[harmonic transition-state theory on rev-vdW-DF2] reaction of adsorbed cyclopentadienyl to give adsorbed CHCHCHCHCH on the (100) surface of iridium (remark: this method missed its lab check on barriers): log10(k1/s⁻¹), forward step, T = 200 °C = 3.0, log10(k1/s⁻¹), forward step, T = 300 °C = 4.7, log10(k1/s⁻¹), forward step, T = 400 °C = 5.9, log10(k_rev/s⁻¹) at 300 °C = 7.6
[harmonic transition-state theory on rev-vdW-DF2] *HCOOH → *CHOH + *O on CH2CHCH2*-precovered Ru(0001), 2.9 CH2CHCH2* nm⁻², 1.02 nm² surface supercell (remark: this method missed its lab check on clean surfaces' barriers): log10(k1/s⁻¹), forward step, T = 200 °C = 5.7, log10(k1/s⁻¹), forward step, T = 300 °C = 6.8, log10(k1/s⁻¹), forward step, T = 400 °C = 7.7
[harmonic transition-state theory on optB88-vdW//rev-vdW-DF2] surface reaction NH3* + I* ⟶ NH2* + HI* on the Co/Si-terminated CoSi2(110) slab (remark: the same calculation in rev-vdW-DF2 missed its lab check on barriers): log₁₀(k1/s⁻¹), forward step, per site with θ = 1 for each adsorbed reactant, T = 200 °C = -0.7, log₁₀(k1/s⁻¹), forward step, per site with θ = 1 for each adsorbed reactant, T = 300 °C = 1.5, log₁₀(k1/s⁻¹), forward step, per site with θ = 1 for each adsorbed reactant, T = 400 °C = 3.1, common logarithm of the rate constant of the back reaction in s⁻¹ per site, at 300 °C and unit coverages = 8.7
[harmonic transition-state theory on rev-vdW-DF2] the reaction Ru(C6H6)(chd)* → Ru(cyclo[CCHCHCHCHCH])(chd)* + H* on Al-terminated RuAl(100) precovered with 4.3 C2H5 per nm², 1.61 nm² cell, chd: 1,3-cyclohexadiene (remark: this method missed its lab check on clean surfaces' barriers; the barrier may be too high, as the path starts above the reactants' lowest state; the barrier may be too low, as DFT didn't follow the whole path; may be too fast, as any rise to the separated fragments isn't counted): log10(k1/s⁻¹), forward step, T = 200 °C = -3.6, log10(k1/s⁻¹), forward step, T = 300 °C = -1.0, log10(k1/s⁻¹), forward step, T = 400 °C = 0.9, log10 of the reactive uptake coefficient at 300 °C, excluding site blocking by the layer = -14.4
[harmonic transition-state theory on RPBE//rev-vdW-DF2] the reaction Al(CH3)3* → Al(CH3)2* + CH3* on Mo(321) precovered with 5.4 Al per nm², 1.11 nm² cell (remark: an adsorbed state may be short-lived; it may split as it lands; the barrier may be too low, as DFT didn't follow the whole path; may be too fast, as any rise to the separated fragments isn't counted): log10(k1/s⁻¹), forward step, T = 200 °C = 12.2, log10(k1/s⁻¹), forward step, T = 300 °C = 12.3, log10(k1/s⁻¹), forward step, T = 400 °C = 12.3
[harmonic transition-state theory on r²SCAN+rVV10//rev-vdW-DF2] CHCHO(a) → C2H2(a) + O(a) on the Rh(100) facet (remark: the same calculation in rev-vdW-DF2 missed its lab check on barriers): log10(k1/s⁻¹), forward step, T = 200 °C = 0.7, log10(k1/s⁻¹), forward step, T = 300 °C = 2.8, log10(k1/s⁻¹), forward step, T = 400 °C = 4.4, common logarithm of the rate constant of the back reaction in s⁻¹ per site, at 300 °C and unit coverages = -1.8
[harmonic transition-state theory on r²SCAN+rVV10//rev-vdW-DF2] the reaction SiF3N(CH3)2* → N(CH3)2* + SiF3* on Si-terminated HfSi(210) (axes b < c < a) (remark: the same calculation in rev-vdW-DF2 missed its lab check on barriers; DFT didn't follow the whole path): log10(k1/s⁻¹), forward step, T = 200 °C = 7.2, log10(k1/s⁻¹), forward step, T = 300 °C = 8.2, log10(k1/s⁻¹), forward step, T = 400 °C = 8.8, common logarithm of the rate constant of the back reaction in s⁻¹ per site, at 300 °C and unit coverages = 5.8, reactive sticking coefficient at 300 °C (log10) = -0.9
[harmonic transition-state theory on optB88-vdW//rev-vdW-DF2] the reaction CCCHCCF* → CCCHCC* + F* on Al/Cu-terminated θ-CuAl2(101) (remark: the same calculation in rev-vdW-DF2 missed its lab check on barriers): log10(k1/s⁻¹), forward step, T = 200 °C = 8.5, log10(k1/s⁻¹), forward step, T = 300 °C = 9.2, log10(k1/s⁻¹), forward step, T = 400 °C = 9.7, common logarithm of the rate constant of the back reaction in s⁻¹ per site, at 300 °C and unit coverages = -7.6
[harmonic transition-state theory on rev-vdW-DF2] reaction acac* + HI* → Hacac* + I* on Cu(111), Hacac: acetylacetone (enol), acac: acetylacetonate (remark: this method missed its lab check on barriers; no saddle, as the path falls straight to the products): log₁₀(k1/s⁻¹), forward step, per site with θ = 1 for each adsorbed reactant, T = 200 °C = 12.7, log₁₀(k1/s⁻¹), forward step, per site with θ = 1 for each adsorbed reactant, T = 300 °C = 12.4, log₁₀(k1/s⁻¹), forward step, per site with θ = 1 for each adsorbed reactant, T = 400 °C = 12.2, common logarithm of the rate constant of the back reaction in s⁻¹ per site, at 300 °C and unit coverages = -0.8
[harmonic transition-state theory on rev-vdW-DF2] reaction Zr(N(CH3)2)3(Cp)* + H* → Zr(N(CH3)2)3* + CpH* on Al-terminated D023-ZrAl3(110) (remark: this method missed its lab check on barriers; a lower path, on which other bonds change too, may exist; a lower minimum lies just before the saddle): log₁₀(k1/s⁻¹), forward step, per site with θ = 1 for each adsorbed reactant, T = 200 °C = -1.4, log₁₀(k1/s⁻¹), forward step, per site with θ = 1 for each adsorbed reactant, T = 300 °C = 1.0, log₁₀(k1/s⁻¹), forward step, per site with θ = 1 for each adsorbed reactant, T = 400 °C = 2.6
[harmonic transition-state theory on rev-vdW-DF2] surface step AlH(CH3)2(ads) → AlH(CH3)(ads) + CH3(ads) on Al/Ni-terminated NiAl(110) with a preadsorbed CH3 coverage of 7.5 nm⁻², 0.94 nm² surface supercell (remark: this method missed its lab check on clean surfaces' barriers; the layer rearranges into a lower form than its reference; an adsorbed state may be short-lived; the barrier may be far too high, as the path may not begin at the reactant's lowest pose; counts from the reactant's rearranged layer; the top may be too high, as its layer is in a higher form than the reactant's): log10(k1/s⁻¹), forward step, T = 200 °C = 6.0, log10(k1/s⁻¹), forward step, T = 300 °C = 7.2, log10(k1/s⁻¹), forward step, T = 400 °C = 8.0
[harmonic transition-state theory on rev-vdW-DF2] surface reaction MoO2Cl2* → MoOCl2* + O* on silicon-terminated tetragonal MoSi2(112) precovered with 6.5 CH3/nm², 1.24 nm² surface supercell (remark: this method missed its lab check on clean surfaces' barriers; the surface itself rearranges; the layer rearranges into a higher form than its reference, and a lower one may exist; it may split as it lands; the layer has a lower arrangement that the search missed; may include a further rebuilding of the surface; may be too fast, as any rise to the separated fragments isn't counted): log10(k1/s⁻¹), forward step, T = 200 °C = 7.1, log10(k1/s⁻¹), forward step, T = 300 °C = 8.1, log10(k1/s⁻¹), forward step, T = 400 °C = 8.8
[harmonic transition-state theory on r²SCAN+rVV10//rev-vdW-DF2] the reaction Ni(iPr-dad)* → Ni(CH3CH(CH3)NCHCHNC(CH3)CH3)* + H* on Al-terminated Ni2Al3(10-11), iPr-dad: 1,4-diisopropyl-1,4-diazabutadiene (remark: the same calculation in rev-vdW-DF2 missed its lab check on barriers): log10(k1/s⁻¹), forward step, T = 200 °C = 5.6, log10(k1/s⁻¹), forward step, T = 300 °C = 6.9, log10(k1/s⁻¹), forward step, T = 400 °C = 7.9, common logarithm of the rate constant of the back reaction in s⁻¹ per site, at 300 °C and unit coverages = 6.7
[harmonic transition-state theory on RPBE//rev-vdW-DF2] CH3NH2(ads) → CH2NH2(ads) + H(ads) on Al/Cu-terminated η2-CuAl(001) in the b < c < a axis setting: log10(k1/s⁻¹), forward step, T = 200 °C = -3.7, log10(k1/s⁻¹), forward step, T = 300 °C = -0.9, log10(k1/s⁻¹), forward step, T = 400 °C = 1.0, common logarithm of the rate constant of the back reaction in s⁻¹ per site, at 300 °C and unit coverages = -0.7, reactive sticking coefficient at 300 °C (log10) = -11.2
[harmonic transition-state theory on optB88-vdW//rev-vdW-DF2] the reaction Ni(iPr-dad)2* → Ni(iPr-dad)* + iPr-dad* on Ni/Si-terminated NiSi(111) precovered with 3.9 Cl per nm², 1.54 nm² cell, iPr-dad: 1,4-diisopropyl-1,4-diazabutadiene (remark: the same calculation in rev-vdW-DF2 missed its lab check on clean surfaces' barriers; includes a transfer of charge that depends on the cell, and is probably overstated; the search may have missed a lower arrangement of the layer; may be too fast, as any rise to the separated fragments isn't counted): log10(k1/s⁻¹), forward step, T = 200 °C = -3.6, log10(k1/s⁻¹), forward step, T = 300 °C = -0.5, log10(k1/s⁻¹), forward step, T = 400 °C = 1.6
[harmonic transition-state theory on rev-vdW-DF2] reaction Ti(N(CH3)2)4* → Ti(CH3NCH2)(N(CH3)2)3* + H* on Si-terminated C54-TiSi2(111) precovered with 13.2 H per nm², 1.82 nm² surface supercell (remark: this method missed its lab check on clean surfaces' barriers; the surface itself rearranges; the layer rearranges into a lower form than its reference; the layer has a lower arrangement that the search missed; counts from the reactant's rearranged layer; the search may have missed a lower arrangement of the layer; may include a further rebuilding of the surface; may be too fast, as any rise to the separated fragments isn't counted): log10(k1/s⁻¹), forward step, T = 200 °C = -1.2, log10(k1/s⁻¹), forward step, T = 300 °C = 0.8, log10(k1/s⁻¹), forward step, T = 400 °C = 2.2